Al3PtTa2 (10-10) (P6_3/mmc), 8.9 Å thick film by r²SCAN -> work function Φ 4.06 eV